## rhombohedral Ta6Au5C4 (space group R-3m)
DFT (r2SCAN) results
shear modulus: 87 GPa
E: 229 GPa

## tetragonal Zn2SnSiAs4 (space group I-4)
DFT (r2SCAN) results
ρ_calc: 5.14 g/cm3
E_hull (compound itself excluded from the hull): 7 meV/atom
cohesive energy: 3.06 eV/atom

## C54-TiSi2
DFT (PBEsol) results
calculated bandgap: 0.00 eV
observed: band gap = 0 eV (face-centred orthorhombic, a metal, no gap)

## triclinic NaAg3Ru2(SO4)6 (space group P-1)
r2SCAN+U results
ρ_calc: 3.99 g/cm3
E_hull (compound itself excluded from the hull): -11 meV/atom

## orthorhombic LuFe2SiC (space group Cmcm), compare: elements
RPBE results
RPBE equilibrium volume: 13.08 A^3/atom
RPBE enthalpy of formation ΔH_f at 0 K: -0.475 eV/atom
largest magnetic moment on any atom in GGA-RPBE: 0.71 μ_B

## monoclinic AlZrF7 (space group P21/c)
DFT (r2SCAN) results
shear modulus: 72 GPa
E: 175 GPa

## tetragonal NaAlSi (001) surface (space group P4/nmm)
DFT (r2SCAN) results
work function: 2.13 eV

## hexagonal Sc2TaC2Br (space group P63/mmc)
DFT (r2SCAN) results
V/N: 14.5 A^3/atom

## TiNb4S4 (space group C2/m), (001) surface
PET-MAD results
adsorption energy of intact H2 from a machine-learned potential, with geometries optimized by the same potential: -0.16 eV

## Hf3TaGaC3 (space group R3m)
DFT (r2SCAN) results
E_form: -0.88 eV/atom

## triclinic Ni17Rh2O20 (space group P1)
r2SCAN+U results
magnetization M: 0.05 Bohr magnetons per atom

## spinel CuIn5S8
r2SCAN+rVV10 results
E_form: -0.75 eV/atom